orthorhombic CaAuZn5 (space group Pnma) was studied in r2SCAN meta-GGA, where its magnitude of e²qQ/h at the Au site equals 136 MHz and its highest zero-field quadrupole resonance frequency of the Au nuclei equals 68.8 MHz.
Within r2SCAN meta-GGA, KHg2 (space group Imma) is found to have a magnitude of e²qQ/h at the Hg site of 71.8 MHz and a highest zero-field quadrupole resonance frequency of the Hg nuclei of 36.0 MHz.
Within r2SCAN meta-GGA, orthorhombic Mg2Ir2Si (space group Immm) is found to have a magnitude of e²qQ/h at the Ir site of 799 MHz and a highest zero-field quadrupole resonance frequency of the Ir nuclei of 400 MHz.
Within r2SCAN meta-GGA, tetragonal La5Ir2Au (space group I4/mcm) is found to have a magnitude of e²qQ/h at the Au site of 136 MHz and a highest zero-field quadrupole resonance frequency of the Au nuclei of 67.9 MHz.
tetragonal MgHf2Pt2 (space group P4/mbm) was studied in r2SCAN meta-GGA, where its magnitude of e²qQ/h at the Hf site equals 1507 MHz, its highest zero-field quadrupole resonance frequency of the Hf nuclei equals 311 MHz, its Pt-site V_zz equals 26.4 ×10²¹ V/m² and its EFG asymmetry parameter η at the Pt site equals 0.41.
orthorhombic Ba4Ti2IrO10 (space group Cmce) was studied in r2SCAN meta-GGA, where its magnitude of e²qQ/h at the Ir site equals 578 MHz and its highest zero-field quadrupole resonance frequency of the Ir nuclei equals 313 MHz.
tetragonal TiRuIr2 (space group P4/mmm) was studied in r2SCAN meta-GGA, where its magnitude of e²qQ/h at the Ru site equals 9.42 MHz, its highest zero-field quadrupole resonance frequency of the Ru nuclei equals 2.83 MHz, its Ir-site V_zz equals 6.51 ×10²¹ V/m², its EFG asymmetry parameter η at the Ir site equals 0.74, its magnitude of e²qQ/h at the Ir site equals 129 MHz and its highest zero-field quadrupole resonance frequency of the Ir nuclei equals 70.0 MHz.
tetragonal BaLa2Sb2 (space group P4/mbm) was studied in r²SCAN+rVV10, where its magnitude of e²qQ/h at the La site equals 49.3 MHz, its highest zero-field quadrupole resonance frequency of the La nuclei equals 9.83 MHz and its EFG asymmetry parameter η at the Sb site equals 0.27.
Within r²SCAN+rVV10, orthorhombic BaHgSnSe4 (space group Ama2) is found to have a magnitude of e²qQ/h at the Hg site of 229 MHz and a highest zero-field quadrupole resonance frequency of the Hg nuclei of 129 MHz.
Within r2SCAN meta-GGA, tetragonal Pd2AuSb (space group P4/mmm) is found to have a magnitude of e²qQ/h at the Au site of 81.3 MHz and a highest zero-field quadrupole resonance frequency of the Au nuclei of 40.7 MHz.
monoclinic CuHg(SeO3)2 (space group P21/c) was studied in r²SCAN+U, where its magnitude of e²qQ/h at the Hg site equals 236 MHz and its highest zero-field quadrupole resonance frequency of the Hg nuclei equals 121 MHz.
Within r2SCAN meta-GGA, hexagonal Ti3Ir2Sn3 (space group P-62m) is found to have a magnitude of e²qQ/h at the Ir site of 3.67 MHz and a highest zero-field quadrupole resonance frequency of the Ir nuclei of 1.92 MHz.
Within r2SCAN meta-GGA, orthorhombic Sr6MgAu (space group Amm2) is found to have a magnitude of e²qQ/h at the Au site of 156 MHz and a highest zero-field quadrupole resonance frequency of the Au nuclei of 78.0 MHz.
Within r2SCAN meta-GGA, trigonal Pd2AuSn2 (space group P-3m1) is found to have a magnitude of e²qQ/h at the Au site of 271 MHz and a highest zero-field quadrupole resonance frequency of the Au nuclei of 136 MHz.
Within r2SCAN meta-GGA, tetragonal CaRuIrSi2 (space group I-4m2) is found to have a magnitude of e²qQ/h at the Ru site of 50.9 MHz, a highest zero-field quadrupole resonance frequency of the Ru nuclei of 15.3 MHz, an Ir-site V_zz of 19.3 ×10²¹ V/m², an EFG asymmetry parameter η at the Ir site of 0.00, a magnitude of e²qQ/h at the Ir site of 381 MHz and a highest zero-field quadrupole resonance frequency of the Ir nuclei of 191 MHz.
Within r2SCAN meta-GGA, MgAu2Zn4 (space group P42/mnm) is found to have a magnitude of e²qQ/h at the Au site of 354 MHz and a highest zero-field quadrupole resonance frequency of the Au nuclei of 177 MHz.
tetragonal HfIrPd2 (space group P4/mmm) was studied in r2SCAN meta-GGA, where its magnitude of e²qQ/h at the Ir site equals 202 MHz, its highest zero-field quadrupole resonance frequency of the Ir nuclei equals 101 MHz and its EFG asymmetry parameter η at the Pd site equals 0.08.
Within r2SCAN meta-GGA, MgIrCuZn (space group Pmmm) is found to have a magnitude of e²qQ/h at the Ir site of 182 MHz and a highest zero-field quadrupole resonance frequency of the Ir nuclei of 99.4 MHz.
Within r2SCAN meta-GGA, tetragonal Sr5Pd2Ge (space group I4/mcm) is found to have a magnitude of e²qQ/h at the Ge site of 7.20 MHz and a highest zero-field quadrupole resonance frequency of the Ge nuclei of 1.20 MHz.
tetragonal LaAuZnAl2 (space group I-4m2) was studied in r2SCAN meta-GGA, where its magnitude of e²qQ/h at the Au site equals 150 MHz and its highest zero-field quadrupole resonance frequency of the Au nuclei equals 74.9 MHz.
tetragonal Zr5Ti4Ir4 (space group I4/m) was studied in r2SCAN meta-GGA, where its magnitude of e²qQ/h at the Ir site equals 326 MHz and its highest zero-field quadrupole resonance frequency of the Ir nuclei equals 169 MHz.
Within r2SCAN meta-GGA, Ba2HgF6 (space group Immm) is found to have a magnitude of e²qQ/h at the Hg site of 42.7 MHz and a highest zero-field quadrupole resonance frequency of the Hg nuclei of 21.8 MHz.
tetragonal Ti5NbIr2 (space group P-4m2) was studied in r2SCAN meta-GGA, where its magnitude of e²qQ/h at the Ir site equals 86.1 MHz and its highest zero-field quadrupole resonance frequency of the Ir nuclei equals 43.0 MHz.
orthorhombic MgIrIn4 (space group Pmma) was studied in r2SCAN meta-GGA, where its magnitude of e²qQ/h at the Ir site equals 72.2 MHz and its highest zero-field quadrupole resonance frequency of the Ir nuclei equals 38.6 MHz.
Within r2SCAN meta-GGA, triclinic Rb8Au2HgO (space group P-1) is found to have a magnitude of e²qQ/h at the Hg site of 228 MHz and a highest zero-field quadrupole resonance frequency of the Hg nuclei of 127 MHz.
Within r2SCAN meta-GGA, orthorhombic Ce3RhPt2InPb2 (space group Amm2) is found to have a magnitude of e²qQ/h at the In site of 47.3 MHz, a highest zero-field quadrupole resonance frequency of the In nuclei of 7.66 MHz, a Pb-site V_zz of 12.6 ×10²¹ V/m² and an EFG asymmetry parameter η at the Pb site of 0.48.
Na2Hg(CO3)2 (space group R-3) was studied in r2SCAN meta-GGA, where its magnitude of e²qQ/h at the Hg site equals 66.5 MHz, its highest zero-field quadrupole resonance frequency of the Hg nuclei equals 33.3 MHz and its C-site V_zz equals 3.38 ×10²¹ V/m².
orthorhombic Sc4CoIn (space group Immm) was studied in r2SCAN meta-GGA, where its magnitude of e²qQ/h at the In site equals 166 MHz and its highest zero-field quadrupole resonance frequency of the In nuclei equals 27.4 MHz.
Within r2SCAN meta-GGA, tetragonal Ti2IrPdCu2In2 (space group P-4m2) is found to have a magnitude of e²qQ/h at the Ir site of 6.54 MHz and a highest zero-field quadrupole resonance frequency of the Ir nuclei of 3.27 MHz.
Within r2SCAN meta-GGA, trigonal MnAuSn2 (space group P-3m1) is found to have a magnitude of e²qQ/h at the Au site of 130 MHz and a highest zero-field quadrupole resonance frequency of the Au nuclei of 64.9 MHz.
Within r2SCAN meta-GGA, monoclinic Ba3SrIr2O9 (space group C2/c) is found to have a magnitude of e²qQ/h at the Ir site of 427 MHz and a highest zero-field quadrupole resonance frequency of the Ir nuclei of 214 MHz.
trigonal ordered Mg0.5Hg0.5Se (space group P3m1) was studied in r²SCAN+rVV10, where its magnitude of e²qQ/h at the Hg site equals 225 MHz and its highest zero-field quadrupole resonance frequency of the Hg nuclei equals 113 MHz.